Computed values

r2SCAN run on Ti6AlC4 (space group Cmcm) finished: r2SCAN plasma frequency = 3.16 eV, electrical resistivity of a square nanowire 8 nm wide at 300 K (r2SCAN) = 31.3 micro-ohm cm, resistivity due to phonon scattering at 77 K, calculated with Ziman's formula = 1.88 micro-ohm cm, Drude momentum relaxation time at T = 300 K calculated with r²SCAN = 16.8 fs, r2SCAN relative temperature coefficient of the electron-phonon resistivity, d(ln ρ)/dT, at 300 K = 0.465 % per K, ratio of the largest to the smallest principal resistivity calculated with r2SCAN = 2.08
r2SCAN run on CuIn2S4 (space group Fd-3m) finished: r2SCAN plasma frequency = 2.18 eV, electrical resistivity of a square nanowire 8 nm wide at 300 K (r2SCAN) = 73.7 micro-ohm cm, Ziman resistivity ρ_e-ph at T = 77 K (r²SCAN) = 6.06 micro-ohm cm, Drude momentum relaxation time at T = 300 K calculated with r²SCAN = 23.9 fs, r2SCAN relative temperature coefficient of the electron-phonon resistivity, d(ln ρ)/dT, at 300 K = 0.375 % per K, ratio of the largest to the smallest principal resistivity calculated with r2SCAN = 1.00